ZnWSe$_4$ (space group No. 15) / DFT-PBEsol / density of electronic states g(E) within roughly 0.4 eV on either side of the Fermi level: 0.298 states/eV per atom